Simulation summary

- (401)-oriented monoclinic W3Al8 surface (space group C2/m), W3Al8 termination above W3Al8: r2SCAN vacuum work function 4.32 eV
- (021)-oriented orthorhombic EuNi5As3 surface (space group Cmcm), Ni termination above Eu: r2SCAN vacuum work function 3.73 eV